Compound; Case; Theory; Result
gaseous RuI4; name: ruthenium tetraiodide; ωB97M-V without VV10//ωB97X-D3(BJ); permanent dipole moment 0.00 D
gaseous PH2Et; name: ethylphosphine; ωB97M-V without VV10//ωB97X-D3(BJ); permanent dipole moment 1.22 D
gaseous CdCl; name: cadmium monochloride; ωB97M-V without VV10//ωB97X-D3(BJ); permanent dipole moment 3.55 D
gaseous FeI2(CO)4; name: tetracarbonyldiiodoiron; ωB97M-V without VV10//ωB97X-D3(BJ); permanent dipole moment 0.00 D
gaseous Ru(C6H6)(C4H6); C4H6: butadiene; PBE0-D3(BJ); "permanent dipole moment 2.10 D; orbital energy of the HOMO -5.40 eV; computed H-L gap 5.15 eV; zero point energy 501.7 kJ mol⁻¹; S°_298 399 J/(mol K); harmonic ν̃ of the most intense IR band 3121 cm-1"
gaseous SnMe3Br; name: bromotrimethyltin; ωB97M-V without VV10//ωB97X-D3(BJ); permanent dipole moment 3.26 D
gaseous TiCl4(PH3); -; PBE0-D3(BJ); "permanent dipole moment 4.15 D; orbital energy of the HOMO -8.24 eV; computed H-L gap 4.77 eV; zero point energy 85.8 kJ mol⁻¹; S°_298 426 J/(mol K); harmonic ν̃ of the most intense IR band 471 cm-1"
gaseous Zr(NMe2)3(OSiH3); -; PBE0-D3(BJ); "permanent dipole moment 1.76 D; orbital energy of the HOMO -6.11 eV; computed H-L gap 5.73 eV; zero point energy 715.2 kJ mol⁻¹; S°_298 617 J/(mol K); harmonic ν̃ of the most intense IR band 970 cm-1"
gaseous BHF; name: fluorohydridoboron; ωB97M-V without VV10//ωB97X-D3(BJ); permanent dipole moment 0.62 D
gaseous Zn3(C6H12NO)3(Me)3 (C6H12NO has SMILES CC([O-])=NC(C)(C)C); from the crystal with space group P-1, 2 formula units per primitive cell; rev-vdW-DF2; "permanent dipole moment 4.23 D; Zn-N bond length (avg.) 2.026 Å; Zn-O bond length (avg.) 2.184 Å; Zn-C bond length (avg.) 1.954 Å"
Ne–Hg pair (neutral atoms, isolated); lowest-lying state found, taken as positive with the positive pole at Hg; scalar-relativistic r²SCAN; "dipole moment at a separation of 2 Å -1.88 D; dipole moment at a separation of 2.2 Å -1.29 D; dipole moment at a separation of 2.4 Å -0.86 D; dipole moment at a separation of 2.6 Å -0.56 D; dipole moment at a separation of 2.8 Å -0.35 D; dipole moment at a separation of 3 Å -0.21 D"
gaseous ZnCl(NEt2); name: chloro(diethylamido)zinc; ωB97M-V without VV10//ωB97X-D3(BJ); permanent dipole moment 2.64 D
C–Ni pair (neutral atoms, isolated); lowest-lying state found, taken as positive with the positive pole at Ni; scalar-relativistic r²SCAN; "dipole moment at a separation of 0.35 Å -1.85 D; dipole moment at a separation of 0.4 Å -2.31 D; dipole moment at a separation of 0.45 Å -2.52 D; dipole moment at a separation of 0.5 Å -0.59 D; dipole moment at a separation of 0.6 Å -0.70 D; dipole moment at a separation of 0.7 Å -1.05 D"
gaseous SbFCl2; name: dichlorofluoroantimony; ωB97M-V without VV10//ωB97X-D3(BJ); permanent dipole moment 2.94 D
gaseous W(CO)5(PH3); name: pentacarbonyl(phosphine)tungsten; ωB97M-V without VV10//ωB97X-D3(BJ); permanent dipole moment 3.69 D
gaseous Hf(Si(OH)3)CpCl2; -; ωB97X-D3(BJ); total dipole moment 2.42 D